## ordered Zr0.25Ti0.75Te2, 2D sheet
r2SCAN+rVV10 results
E_vac − EF: 4.98 eV

## (001) Sn2Ca4N surface in I41/amd, #141, 21.5 Å film
DFT (LDA) results
E_vac − EF: 3.38 eV

## WTaS3Se in Pm, #6, 2D sheet, 1 layer
rVV10 results
remark: doubtful
E_vac − EF: 5.63 eV

## (100) Al2NiNb surface in I-4m2, #119, 7.5 Å film
DFT-PBEsol results
E_vac − EF: 4.06 eV

## (100) GaSr2SbP surface in P21/m, #11, 7.0 Å film
DFT-r2SCAN results
remark: doubtful
E_vac − EF: 2.79 eV

## AuSn3Sb in P21/c, (010) surface, 6.7 Å film
DFT-r2SCAN results
E_vac − EF: 4.35 eV

## (100) Pd2La2Mg3 surface in C2/m, #12, 4.8 Å film
rev-vdW-DF2 results
E_vac − EF: 2.73 eV

## (10-10) In3Ti2Hf3 surface in P63/mcm, #193, 14.2 Å film
DFT-PBEsol results
E_vac − EF: 4.59 eV

## Nb8V2Mo in C2/m, (100) surface, 7.5 Å film
DFT-r2SCAN results
E_vac − EF: 3.99 eV

## AlW, film, in (001) orientation,, about 12 Å thick ({100} on the underlying cubic axes), with Si for the outermost Al
mTASK results
E_vac − EF: 4.18 eV

## La4Ca3, film, in (101) orientation,, about 11 Å thick ({771} on the underlying cubic axes), with Sr for the outermost Ca
DFT-PBEsol results
E_vac − EF: 2.81 eV

## MgAg3Ga3 in R-3m, (10-11) surface, 12.6 Å film
DFT-PBEsol results
E_vac − EF: 4.38 eV

## (111) Ir3Cr surface in Pm-3m, #221, 4.4 Å film
DFT-HSE06 results
remark: doubtful
E_vac − EF: 4.99 eV

## (10-10) Pt2Co surface in P-62m, #189, 6.3 Å film
DFT-PBEsol results
E_vac − EF: 5.42 eV

## (11-20) PdPt2Ge4 surface in R-3m, #166, 4.0 Å film
MS-PBEl results
E_vac − EF: 4.53 eV

## Zr5C4N in Immm, (010) surface, 9.3 Å film
DFT-HSE06 results
E_vac − EF: 3.44 eV

## (001) NiMnGe surface in Pnma, #62, 14.0 Å film
DFT-HSE06 results
E_vac − EF: 4.43 eV

## Nb5Mn4Ru in P4/mmm, (110) surface, 6.5 Å film
DFT-HSE06 results
remark: doubtful
E_vac − EF: 4.31 eV

## ZrNb3N4 in P-6m2, (11-20) surface, 4.5 Å film
r2SCAN+D3(BJ)-ATM+SOC results
E_vac − EF: 3.86 eV

## (100) Ga2ZnAuBa surface in I-4m2, #119, 6.9 Å film
DFT-PBEsol results
E_vac − EF: 3.37 eV

## CuZr6As2, film, in (10-10) orientation,, about 13 Å thick (on the ordered crystal's own axes), with Nb for the outermost Zr
DFT-HSE06 results
remark: doubtful
E_vac − EF: 3.73 eV

## (110) Ga4AgCa surface in C2/m, #12, 15.3 Å film
DFT (LDA) results
E_vac − EF: 4.12 eV

## V4Mo, (0001) film, about 9 Å thick ({111} on the underlying cubic axes), with Ta for the outermost V
DFT (LDA) results
E_vac − EF: 3.66 eV

## (010) PdSeI2 surface in P-1, #2, 6.3 Å film
DFT-r2SCAN results
remark: doubtful
E_vac − EF: 5.60 eV

## BaPdAg2Ga4 in R-3m, (10-10) surface, 5.1 Å film
DFT-r2SCAN results
E_vac − EF: 3.66 eV

## (001) IrPTe surface in P21/c, #14, 6.0 Å film
N12-SX results
E_vac − EF: 4.61 eV

## (001) RhCa2N2 surface in I4/mmm, #139, 18.4 Å film
DFT-PBEsol results
E_vac − EF: 2.65 eV

## MnFe2Ni in I4/mmm, (100) surface, 6.9 Å film
DFT-r2SCAN results
remark: doubtful
E_vac − EF: 4.43 eV

## (100) Ir2USi2 surface in P4/nmm, #129, 8.1 Å film
DFT-PBEsol results
remark: not the ground state
E_vac − EF: 4.47 eV

## (11-20) Y2Cu2GeSn surface in P3m1, #156, 8.7 Å film
DFT-r2SCAN results
E_vac − EF: 3.69 eV

## Au6AgSn8 in R-3, (11-20) surface, 8.1 Å film
r2SCAN+SOC results
E_vac − EF: 4.37 eV

## (001) AlAuMgCa surface in C2/m, #12, 7.6 Å film
DFT-HSE06 results
E_vac − EF: 3.26 eV